Computed values

Within ωB97X-D3(BJ), gaseous Co(N(CH3)2)Cl is found to have a total dipole moment of 4.46 D.
Within ωB97X-D3(BJ), gaseous triplet IrH(O)(PF3)3 (remark: a species has a lower, rearranged form; a species is a high-lying triplet, not what would really form) is found to have a total dipole moment of 1.47 D.
Within ωB97X-V, gaseous Ru(CH3CH(CH3)O)(Me-amd)(CO)2 (Me-amd: N,N'-dimethylacetamidinate) is found to have a total dipole moment of 3.77 D.
Within ωB97X-D3(BJ), gaseous Al(CH3C(O)O)(CH3)Cl is found to have a total dipole moment of 3.88 D.